[transition-state theory on r²SCAN+rVV10 (no better than guessing on published processes)] bare W(110) versus amorphous Si3N4 with 4.3 NH2 and 4.3 NH per nm², initial uptake of HfI4 after the inhibitor acetic acid (100 Pa; a full layer wherever it stays), precursor at 10 Pa (remark: this method missed its lab check on sticking probabilities; first steps on ideal surfaces, not a film's selectivity; one patch of a glass that a learned potential made; the slab has a lower form; this approach missed its lab check on selectivity; uptake on Si3N4 may be too low; uptake on W(110) may be too low): log10[uptake rate on W(110) / uptake rate on Si3N4] at 250 °C = -31.8, log10[uptake rate on W(110) / uptake rate on Si3N4] at 350 °C = -26.6